marcasite-type RuAs2 (Pnnm), electrons by HSE06 + SOC => S (300 K, doping 1e+18 cm⁻³) -507 μV K⁻¹, S (300 K, doping 1e+19 cm⁻³) -311 μV K⁻¹, S (300 K, doping 1e+20 cm⁻³) -133 μV K⁻¹, S (300 K, doping 1e+21 cm⁻³) -35 μV K⁻¹
InSbS$_{4}$ (P2/m, monoclinic), conduction-band electrons by r²SCAN + SOC (remark: The undoped crystal's own electrons and holes change the coefficient by 10 μV/K or more up to 10¹⁸ per cm³ at 600 K and up to 10¹⁹ at 900 K, and the second set's often at heavier doping and lower temperature too. Those values hang on the gap, and on giving electrons and holes the same relaxation time. r2SCAN usually makes a gap too narrow. HSE06 gives these bands a gap of 1.13 eV) => S (300 K, doping 1e+18 cm⁻³) -487 μV K⁻¹, S (300 K, doping 1e+19 cm⁻³) -291 μV K⁻¹, S (300 K, doping 1e+20 cm⁻³) -111 μV K⁻¹, S (300 K, doping 1e+21 cm⁻³) -34 μV K⁻¹
LiLa$_{4}$CuO$_{8}$ (Cmmm, orthorhombic), conduction-band electrons by r²SCAN + SOC (remark: The undoped crystal's own electrons and holes change the coefficient by 10 μV/K or more up to 10¹⁸ per cm³ at 900 K, and the second set's often at heavier doping and lower temperature too. Those values hang on the gap, and on giving electrons and holes the same relaxation time. r2SCAN usually makes a gap too narrow. HSE06 gives these bands a gap of 2.64 eV) => S (300 K, doping 1e+18 cm⁻³) -671 μV K⁻¹, S (300 K, doping 1e+19 cm⁻³) -473 μV K⁻¹, S (300 K, doping 1e+20 cm⁻³) -275 μV K⁻¹, S (300 K, doping 1e+21 cm⁻³) -85 μV K⁻¹
ZrAsO$_{4}$ (Cm, monoclinic), conduction-band electrons by HSE06 + SOC => S (300 K, doping 1e+18 cm⁻³) -605 μV K⁻¹, S (300 K, doping 1e+19 cm⁻³) -408 μV K⁻¹, S (300 K, doping 1e+20 cm⁻³) -221 μV K⁻¹, S (300 K, doping 1e+21 cm⁻³) -82 μV K⁻¹
SrSnSi$_{3}$O$_{9}$ (P$\bar{6}$c2, hexagonal), conduction-band electrons by HSE06 + SOC => S (300 K, doping 1e+18 cm⁻³) -405 μV K⁻¹, S (300 K, doping 1e+19 cm⁻³) -214 μV K⁻¹, S (300 K, doping 1e+20 cm⁻³) -66 μV K⁻¹
Ba3YIrO6 (R-3c), electrons by HSE06 + SOC => S (300 K, doping 1e+18 cm⁻³) -620 μV K⁻¹, S (300 K, doping 1e+19 cm⁻³) -422 μV K⁻¹, S (300 K, doping 1e+20 cm⁻³) -228 μV K⁻¹, S (300 K, doping 1e+21 cm⁻³) -87 μV K⁻¹
Ga(NH$_{3}$)F$_{3}$ (Aem2, orthorhombic), conduction-band electrons by r²SCAN + SOC => S (300 K, doping 1e+18 cm⁻³) -413 μV K⁻¹, S (300 K, doping 1e+19 cm⁻³) -221 μV K⁻¹, S (300 K, doping 1e+20 cm⁻³) -73 μV K⁻¹
Li$_{3}$AlN$_{2}$ (Ia$\bar{3}$, cubic), free holes by r²SCAN + SOC => S (300 K, doping 1e+18 cm⁻³) 750 μV K⁻¹, S (300 K, doping 1e+19 cm⁻³) 552 μV K⁻¹, S (300 K, doping 1e+20 cm⁻³) 354 μV K⁻¹, S (300 K, doping 1e+21 cm⁻³) 158 μV K⁻¹
Ba$_{2}$SrB$_{6}$O$_{12}$ (R$\bar{3}$c, rhombohedral), free holes by r²SCAN + SOC => S (300 K, doping 1e+18 cm⁻³) 720 μV K⁻¹, S (300 K, doping 1e+19 cm⁻³) 522 μV K⁻¹, S (300 K, doping 1e+20 cm⁻³) 322 μV K⁻¹, S (300 K, doping 1e+21 cm⁻³) 118 μV K⁻¹
LBO (LiB$_{3}$O$_{5}$) (Pna2$_{1}$, orthorhombic), free holes by r²SCAN + SOC (remark: The holes are so heavy that they may hop rather than move in bands, which the calculation assumes) => S (300 K, doping 1e+18 cm⁻³) 701 μV K⁻¹, S (300 K, doping 1e+19 cm⁻³) 503 μV K⁻¹, S (300 K, doping 1e+20 cm⁻³) 306 μV K⁻¹, S (300 K, doping 1e+21 cm⁻³) 122 μV K⁻¹
Hg2ZnS3 (P3m1), electrons by r²SCAN + SOC (remark: The undoped crystal's own electrons and holes change the coefficient by 10 μV/K or more up to 10¹⁸ per cm³ at 600 K and up to 10¹⁸ at 900 K, and the second set's often at heavier doping and lower temperature too. Those values hang on the gap, and on giving electrons and holes the same relaxation time. r2SCAN usually makes a gap too narrow. HSE06 gives these bands a gap of 0.97 eV) => S (300 K, doping 1e+18 cm⁻³) -163 μV K⁻¹, S (300 K, doping 1e+19 cm⁻³) -55 μV K⁻¹
KAs$_{4}$O$_{6}$I (P6/mmm, hexagonal), free holes by HSE06 + SOC => S (300 K, doping 1e+18 cm⁻³) 601 μV K⁻¹, S (300 K, doping 1e+19 cm⁻³) 404 μV K⁻¹, S (300 K, doping 1e+20 cm⁻³) 214 μV K⁻¹, S (300 K, doping 1e+21 cm⁻³) 60 μV K⁻¹